First-principles data

We ran r²SCAN+rVV10 on K(110) (Im-3m) deposited on K<sub>2</sub>S(110) (Fm-3m), coincidence cell 2 and found that its shortest distance across is 3.06 Å and its interface dipole is 0.420 eV.